Calculated properties

Calculations on the (021) surface of TaSe5 in Cmcm with r2SCAN+D4 yield a surface energy of 0.12 J/m2.
Calculations on a (1 1 0) slab of tetragonal B₂Ru₅W₃ in P4/mbm with r2SCAN+rVV10 yield a surface energy of 3.06 J/m2.
Calculations on a (1 2 0) slab of orthorhombic HfN₂Ti₃ in Amm2 with DFT-PBEsol yield a surface energy of 2.49 J/m2.
Calculations on a (101̄3) slab of hexagonal N₃SnY₄ in P6₃/mmc with r2SCAN+rVV10 (remark: perhaps lowered by a distortion) yield a surface energy of 1.73 J/m2.
With DFT-PBEsol, we obtain for the (211) surface of PtO in P42/mmc a surface energy of 0.99 J/m2.
With DFT-r2SCAN, we obtain for a (1 1 6) slab of tetragonal CoPt₂ in I4₁/amd a surface energy of 1.71 J/m2.
With DFT-r2SCAN, we obtain for a (0001) slab of rhombohedral MgO₆Ti₂Zn in R3 a surface energy of 1.00 J/m2.
With DFT-r2SCAN, we obtain for a (1 3 1) slab of orthorhombic IrTi₅ in Cmmm a surface energy of 1.99 J/m2.
Calculations on the (111) surface of WCr2 in Fd-3m (no spin) with DFT-r2SCAN yield a surface energy of 3.73 J/m2.
With DFT-r2SCAN, we obtain for a (0 0 1) slab of orthorhombic Cu₁₁Ga₃ in Amm2 a surface energy of 1.31 J/m2.
With r2SCAN+U+rVV10, we obtain for a (1 3 0) slab of orthorhombic O₈PdSc₄ in Cmmm (remark: perhaps lowered by a distortion) a surface energy of 0.38 J/m2.
Calculations on a (213̄1) slab of rhombohedral O₁₄SnTi₃Y₄ in R3̄m with DFT-r2SCAN yield a surface energy of 1.34 J/m2.
With DFT-r2SCAN, we obtain for a (022̄1) slab of trigonal NiSb₂Zn in P3̄m1 (no spin) a surface energy of 0.59 J/m2.
With r2SCAN+rVV10, we obtain for a (1 0 2) slab of monoclinic CoCu₃La₄ in Pm a surface energy of 1.04 J/m2.
With DFT-r2SCAN, we obtain for a (0 1 3) slab of orthorhombic Ru₂Si in Pnma a surface energy of 2.30 J/m2.
With r2SCAN+rVV10, we obtain for the (42-1) surface of Na2HgSnTe4 in I-4 (remark: perhaps lowered by a distortion) a surface energy of 0.33 J/m2.
Calculations on a (112̄0) slab of hexagonal BaCa₂In₆O₁₂ in P6̄ with DFT-r2SCAN (remark: may be polar) yield a surface energy of 1.76 J/m2.
With DFT-r2SCAN, we obtain for a (1 1 0) slab of orthorhombic Ga₂GeMgN₄ in Pmn2₁ a surface energy of 1.73 J/m2.
Calculations on a (1 1 0) slab of orthorhombic InNb₁₂Sn₃ in Pmmm with DFT-r2SCAN yield a surface energy of 2.10 J/m2.
Calculations on a (3 1 1) slab of cubic Ge₇Sn in P4̄3m with r2SCAN+rVV10 yield a surface energy of 1.12 J/m2.
With DFT-r2SCAN, we obtain for a (0 0 1) slab of orthorhombic B₄Mn₃Mo₃ in Amm2 a surface energy of 3.03 J/m2.
With DFT-r2SCAN, we obtain for a (1 1 1) slab of cubic HoIr in Pm3̄m a surface energy of 1.79 J/m2.
Calculations on a (0 0 1) slab of monoclinic CaTe₄Y₂ in P2/m with r2SCAN+rVV10 yield a surface energy of 0.53 J/m2.
Calculations on the (111) surface of Ti3Sn in Pm-3m with r2SCAN+rVV10 yield a surface energy of 1.79 J/m2.